Simulation summary

[DFT-HSE06] monoclinic Sr2OSe [P2_1/c]: calculated VBM–CBM gap = 4.17 eV
[DFT-r2SCAN] trigonal BaPb2Br6 [P-31m]: band gap Eg neglecting spin-orbit coupling (r2SCAN) = 3.67 eV
[DFT-r2SCAN] monoclinic Ca4O3F2 [C2/m]: modulus of rigidity = 44.9 GPa, elastic modulus (E) = 114 GPa, Poisson's ratio = 0.27, calculated density = 2.98 g cm⁻³, bulk modulus −V(∂P/∂V) = 83.9 GPa, universal anisotropy factor AU = 0.52
[DFT-r2SCAN] tetragonal Hf3Fe2Ag [P4/mmm]: cell volume per atom = 17.1 A^3/atom
[DFT-r2SCAN] orthorhombic CoNi2Rh [Ama2]: cell volume per atom = 11.6 A^3/atom
[DFT-r2SCAN] tetragonal CaAg6Ge2 [P4/mmm]: worst-axis ρ0λ = 15.5 ×10⁻¹⁶ Ω m²
[DFT-r2SCAN] tetragonal CaNi4Al8 [I4/mmm]: partial DOS of Ca 3d states at EF per eV and Ca atom = 0.28, partial DOS of Ni 3d states at EF per eV and Ni atom = 0.38, partial DOS of Al 3p states at EF per eV and Al atom = 0.19
[r2SCAN+SOC] monoclinic SrCdTi2O6 [C2/c]: spin splitting of the valence band = 0.00 meV, k-linear spin-splitting coefficient of the valence band = 0.00 eV Å, CB spin splitting = 0.00 meV, spin-splitting coefficient α for conduction electrons = 0.00 eV Å